## hydroxylated α-Al2O3(0001) surface with 15.3 bridging OH groups per nm², band of the rock of CH3 bonded to Al (mixed with the antisymmetric Al-O stretch of O bonded to three Al; bend of OH bonded to two Al; the highest in wavenumber of 3 such; one mode per cell) at the reacting site after the step O-SiMe3* + Al2Me6 → O-Al2Me5* + SiMe4 (earlier: SiMe3(NMe2) binds at O-H and loses NMe2 as HNMe2), 1.4 nm² cell
r2SCAN+rVV10 results
remark: the product may have lower forms
share of the assigned vibration in the band: 41 %

## (101) surface of α-cristobalite SiO2 with 4.9 Q³ silanols/nm², band of the Zn-C stretch of CH2 bonded to C and Zn (one mode per cell) at the reacting site after the step O-SiMe3* + ZnEt2 → O-ZnEt* + SiMe3Et (earlier: SiMe3(NMe2) binds at O-H and loses NMe2 as HNMe2), 1.6 nm² cell
r2SCAN+rVV10 results
remark: the product may have lower forms; less sure, as it couples to atoms that were held
share of the assigned vibration in the band: 57 %